{"compound": "m-HfO2", "system": "point defect W_i, spin-polarized, total moment 1 μB at charge state +5 and 0 μB at charge state +4", "method": "r²SCAN", "remark": "the spin is unsure; an unsure charge correction; the host also self-traps holes; such barriers missed their lab check, and real ones can be far lower", "classical barrier for hole capture at charge state +4 (configuration-coordinate diagram) [eV]": 0.07, "activation barrier for capture of a hole at charge +4, Marcus model [eV]": 0.06}
{"compound": "wurtzite GaN", "space_group": "P63mc", "system": "P on N's site next to interstitial F, net spin 1 μB at charge +2 and 0 μB at charge +1, in a metastable form at charge +1", "method": "HISS", "remark": "it has rearranged away from the named sites; one charge is never the lowest (negative U); such barriers missed their lab check, and real ones can be far lower", "classical electron capture barrier at charge +2 from the configuration coordinate diagram [eV]": 1.67, "activation barrier for capture of an electron at charge +2, Marcus model [eV]": 0.54, "classical barrier for hole capture at charge state +1 (configuration-coordinate diagram) [eV]": 0.51, "activation barrier for capture of a hole at charge +1, Marcus model [eV]": 0.55}
{"compound": "α-quartz GeO2", "space_group": "P3121", "system": "Mg on Ge's site, net spin 1 μB at charge +1 and 0 μB at charge 0", "method": "DD-r2SCAN", "remark": "it has rearranged away from the named sites; the same atoms are lower as another defect; from an extrapolated curve; such barriers missed their lab check, and real ones can be far lower", "classical barrier for hole capture at charge state 0 (configuration-coordinate diagram) [eV]": 0.45}
{"compound": "hexagonal La2O3", "space_group": "P-3m1", "system": "C on La's site, net spin 0 μB at charge -1 and 1 μB at charge -2, in a metastable form at charge -1", "method": "r²SCAN", "remark": "it has rearranged away from the named sites; one charge is never the lowest (negative U); the same atoms are lower as another defect; from an extrapolated curve; such barriers missed their lab check, and real ones can be far lower", "classical electron capture barrier at charge -1 from the configuration coordinate diagram [eV]": 0.04, "activation barrier for capture of an electron at charge -1, Marcus model [eV]": 0.05}
{"compound": "α-alumina", "space_group": "R-3c, #167", "system": "Bi-on-Al substitution, net spin 0 μB at charge +2 and 1 μB at charge +1", "method": "DD-r2SCAN", "remark": "such barriers missed their lab check, and real ones can be far lower", "classical barrier for hole capture at charge state +1 (configuration-coordinate diagram) [eV]": 0.92, "activation barrier for capture of a hole at charge +1, Marcus model [eV]": 0.60}
{"compound": "4H-CSi", "system": "C_i–Sc_Si center, quasi-cubic (k) Si site, total magnetic moment 1 μB for q = 0 and 0 μB for q = -1, metastable configuration for q = -1", "method": "r²SCAN", "remark": "such barriers missed their lab check, and real ones can be far lower", "classical electron capture barrier at charge 0 from the configuration coordinate diagram [eV]": 0.08, "activation barrier for capture of an electron at charge 0, Marcus model [eV]": 0.07, "activation barrier for capture of a hole at charge -1, Marcus model [eV]": 0.64}
{"compound": "ordered Hf0.5Zr0.5O2", "space_group": "Pc", "system": "H_i–Al_Zr center, spin state with total moment 1 μB for defect charge -1 and 0 μB for defect charge -2, metastable form of the defect at charge -1", "method": "HISS", "remark": "one charge is never the lowest (negative U); such barriers missed their lab check, and real ones can be far lower", "classical electron capture barrier at charge -1 from the configuration coordinate diagram [eV]": 0.09, "activation barrier for capture of an electron at charge -1, Marcus model [eV]": 0.13}
{"compound": "beta-Si3N4", "space_group": "P63/m", "system": "O on N's site next to a vacancy of N, on the N site with 3 Si neighbours at a mean 1.73 Å and the N site with 3 Si neighbours at a mean 1.74 Å, net spin 0 μB at charge +2 and 1 μB at charge +1, in a metastable form at charge +1", "method": "HSE", "remark": "one charge is never the lowest (negative U); the pair isn't bound at some charges; from an extrapolated curve; such barriers missed their lab check, and real ones can be far lower", "classical electron capture barrier at charge +2 from the configuration coordinate diagram [eV]": 1.11}
{"compound": "wurtzite ZnO", "space_group": "P63mc", "system": "vanadium (V, which isn't a vacancy) on Zn's site, net spin 0 μB at charge +3 and 1 μB at charge +2", "method": "HSE", "remark": "such barriers missed their lab check, and real ones can be far lower", "classical electron capture barrier at charge +3 from the configuration coordinate diagram [eV]": 0.10, "activation barrier for capture of an electron at charge +3, Marcus model [eV]": 0.13, "classical barrier for hole capture at charge state +2 (configuration-coordinate diagram) [eV]": 0.04, "activation barrier for capture of a hole at charge +2, Marcus model [eV]": 0.04}
{"compound": "bixbyite In2O3", "space_group": "Ia-3", "system": "point defect Tc_In, at the In site with 6 O neighbors (average distance 2.19 Å), spin moment 2 μB in the +2 charge state and 3 μB in the +1 charge state, with the +1 charge state in a metastable structure", "method": "r²SCAN", "remark": "the host also self-traps holes; such barriers missed their lab check, and real ones can be far lower", "classical barrier for hole capture at charge state +1 (configuration-coordinate diagram) [eV]": 0.02}
{"compound": "cubic Y2O3", "space_group": "Ia-3", "system": "Ge on Y's site, on the Y site with 6 O neighbours at a mean 2.28 Å, net spin 1 μB at charge -2 and 0 μB at charge -3", "method": "r²SCAN", "remark": "such barriers missed their lab check, and real ones can be far lower", "classical electron capture barrier at charge -2 from the configuration coordinate diagram [eV]": 0.15, "activation barrier for capture of an electron at charge -2, Marcus model [eV]": 0.15}
{"compound": "zinc-blende GaAs", "space_group": "F-43m", "system": "interstitial Mo, net spin 2 μB at charge +2 and 1 μB at charge +1", "method": "r²SCAN", "remark": "from an extrapolated curve; such barriers missed their lab check, and real ones can be far lower", "classical electron capture barrier at charge +2 from the configuration coordinate diagram [eV]": 0.63, "classical barrier for hole capture at charge state +1 (configuration-coordinate diagram) [eV]": 0.00}
{"compound": "rutile O2Ti", "system": "point defect Cu_Ti, spin-polarized, total moment 1 μB at charge state -2 and 0 μB at charge state -3", "method": "HISS", "remark": "the carrier changes its orbital on the way; depends on the cell's size; such barriers missed their lab check, and real ones can be far lower", "classical electron capture barrier at charge -2 from the configuration coordinate diagram [eV]": 0.03, "activation barrier for capture of an electron at charge -2, Marcus model [eV]": 0.02}
{"compound": "zinc-blende InP", "space_group": "F-43m", "system": "Nb on In's site, net spin 1 μB at charge +1 and 2 μB at charge 0", "method": "HSE", "remark": "such barriers missed their lab check, and real ones can be far lower", "classical electron capture barrier at charge +1 from the configuration coordinate diagram [eV]": 0.62, "activation barrier for capture of an electron at charge +1, Marcus model [eV]": 0.58, "activation barrier for capture of a hole at charge 0, Marcus model [eV]": 0.40}
{"compound": "zinc-blende GaSb", "system": "point defect Cr_Ga, spin-polarized, total moment 3 μB at charge state 0 and 4 μB at charge state -1", "method": "HSE", "remark": "may be a broken-symmetry spin state; from an extrapolated curve; such barriers missed their lab check, and real ones can be far lower", "classical electron capture barrier at charge 0 from the configuration coordinate diagram [eV]": 0.66, "classical barrier for hole capture at charge state -1 (configuration-coordinate diagram) [eV]": 0.08}
{"compound": "zircon-type O4SiZr", "system": "point defect V_Si, spin-polarized, total moment 1 μB at charge state -3 and 0 μB at charge state -4", "method": "DD-r2SCAN", "remark": "one charge is never the lowest (negative U); such barriers missed their lab check, and real ones can be far lower", "classical electron capture barrier at charge -3 from the configuration coordinate diagram [eV]": 0.87, "activation barrier for capture of an electron at charge -3, Marcus model [eV]": 0.80, "activation barrier for capture of a hole at charge -4, Marcus model [eV]": 0.49}